Calculated properties

Crystal, System, Theory, Remark, Result
α-cristobalite SiO₂(101) slab with single (Q3) silanols at a coverage of 4.9 nm⁻², "surface O atom (bonded to H and Si, and to W of the adsorbate; donating an H bond to O; 0.3 Å below the adsorbate-free surface's top heavy atom) beside the adsorbed product of the step O-WF5* + Si2H6 → O-WHF4* + SiH2(SiH3)F (earlier: WF6 binds at O-H and loses F as HF), θ = 0.61 nm⁻²", PBEsol ΔSCF on r2SCAN+rVV10 geometries, "its lab check passed, but had no case like this; the product may have lower forms", O 1s core-electron binding energy (CEBE) from the adsorbate-free substrate's vacuum level on a scale anchored to one measured line 538.61 eV; oxygen 1s core-electron binding energy shift (ΔCEBE) from the same level in the substrate 0.67 eV
"Ru(0001)-p(2×2)-O (θ = 1/4, hcp sites)", "O atom (bonded to C, and to Ru of the surface) of intact adsorbed acetic acid, θ = 0.99 nm⁻²", RPBE ΔSCF on r2SCAN+rVV10 geometries, -, "O 1s BE (vs. E_F, one-point calibration to experiment) 532.03 eV"
clean Si-Co-Si trilayer-terminated CoSi₂(111), "O atom (in C2F3O; bonded to C, and to Si of the surface) of reacted CF3COOH (split into OH (on Co and Si) and C2F3O (on Co and Si)), θ = 0.91 nm⁻²", PBEsol ΔSCF on r2SCAN+rVV10 geometries, "its lab check passed, but had no case like this; other products may be lower", "O 1s BE (vs. E_F, one-point calibration to experiment) 531.89 eV"
amorphous Al₂O₃ surface at a coverage of 7.2 OH per nm², "surface O atom (bonded to H and Al, and to S of the adsorbate; 0.5 Å below the adsorbate-free surface's top heavy atom) beside adsorbed atomic S, θ = 0.90 nm⁻²", PBEsol ΔSCF on r2SCAN+rVV10 geometries, "its lab check passed, but had no case like this; one small patch, and a learned potential made the glass; the surface is metastable, as it has a lower form; at best metastable, as a reacted form is lower", O 1s core-electron binding energy (CEBE) from the adsorbate-free substrate's vacuum level on a scale anchored to one measured line 538.76 eV; oxygen 1s core-electron binding energy shift (ΔCEBE) from the same level in the substrate 2.72 eV
bare (0001) β-Si₃N₄, "O atom (in O2; bonded to O, and to N of the surface) of reacted O3 (split into O (on Si) and O2 (on N and Si)), θ = 0.67 nm⁻²", PBEsol ΔSCF on r2SCAN+rVV10 geometries, "its lab check passed, but had no case like this; the surface is metastable, as it has a lower form; other products may be lower; less sure, as electrons probably drifted into a level that the hole pulls down", O 1s core-electron binding energy (CEBE) from the adsorbate-free substrate's vacuum level on a scale anchored to one measured line 538.72 eV
bare Ir(111) slab, "O atom (in Cl3MoO; bonded to Mo, and to Ir of the surface) of reacted MoOCl4 (split into Cl3MoO (on Ir) and Cl (on Ir)), θ = 0.98 nm⁻²", r2SCAN ΔSCF on r2SCAN+rVV10 geometries, "its lab check passed, but had no case like this; other products may be lower", "O 1s BE (vs. E_F, one-point calibration to experiment) 530.14 eV"
unfunctionalized (0001) face of hexagonal La₂O₃, "O atom (in CH3O; bonded to C, and to 3 La of the surface; accepting an H bond from O) of reacted MeOH (split into CH3O (on La) and H (on La and O)), θ = 0.83 nm⁻²", PBEsol ΔSCF on r2SCAN+rVV10 geometries, "its lab check passed, but had no case like this; other products may be lower; a little less sure, as it converged slowly", O 1s core-electron binding energy (CEBE) from the adsorbate-free substrate's vacuum level on a scale anchored to one measured line 535.20 eV
"hydroxylated monoclinic HfO2(-111), with 2.3 terminal OH and 2.3 bridging OH per nm²", "surface O atom (bonded to 3 Hf, and to Hf of the adsorbate; 1.5 Å below the adsorbate-free surface's top heavy atom) beside the adsorbed product of the step O-H* + O-Hf(NEt2)3* → (O)2Hf(NEt2)2* + HNEt2 (earlier: Hf(NEt2)4 binds at O-H and loses NEt2 as HNEt2), coverage 0.76 per nm²", r2SCAN ΔSCF on r2SCAN+rVV10 geometries, "its lab check passed, but had no case like this; the product may have lower forms", O 1s core-electron binding energy (CEBE) from the adsorbate-free substrate's vacuum level on a scale anchored to one measured line 535.37 eV; oxygen 1s core-electron binding energy shift (ΔCEBE) from the same level in the substrate 0.16 eV; O 1s BE shift from the substrate line (initial-state part only) 0.15 eV; ΔBE_final(O 1s) vs. substrate peak 0.01 eV